First-principles data

Calculations on SeAs2O6F2 (space group P-3) with SevenNet-l3i5+D3(BJ) (machine-learned potential) yield a B_0 of 27 GPa.

Calculations on V2Nb (space group Fd-3m) with PET-OMat-S (machine-learned potential) yield a B_0 of 168 GPa.

With PBEsol, we obtain for HgZnSSe (space group R3m) a B_0 of 61 GPa.

With EAM (force field), we obtain for MoW4Ta (space group Cmm2) a B_0 of 281 GPa.

With PBEsol, we obtain for Cd3SSeTe (space group P3m1) a B_0 of 49 GPa.

Calculations on Hf3TeSe8 (space group R-3m) with rVV10 yield a B_0 of 33 GPa.

Calculations on Sc3MgGa2 (space group P4/mmm) with PBEsol yield a B_0 of 70 GPa.

Calculations on CsNbCl6 (space group R-3) with PET-MAD-S 1.6 (machine-learned potential) yield a B_0 of 11 GPa.

With r²SCAN, we obtain for Ga2Rh3Sr (space group P6/mmm) a B_0 of 134 GPa.

With PET-MAD-S 1.6 (machine-learned potential), we obtain for BaGa2 (space group I41/amd) (remark: doubtful: the cell is unstable against strain in DFT) a B_0 of 37 GPa.

Calculations on Ga3AgBa (space group I-4m2) with PBEsol yield a B_0 of 57 GPa.

With PBEsol, we obtain for MgGeS2 (space group R-3m) a B_0 of 75 GPa.

Calculations on Sc4As3Se (space group Cmmm) with PBEsol yield a B_0 of 93 GPa.

Calculations on cubic perovskite BaSiO3 with PBEsol yield a B_0 of 201 GPa.

Calculations on ScCuSe2 (space group Pnma) with PBEsol yield a B_0 of 68 GPa.

With MACE-MPA-0 (machine-learned potential), we obtain for MoAl5 (space group P-62m) a B_0 of 128 GPa.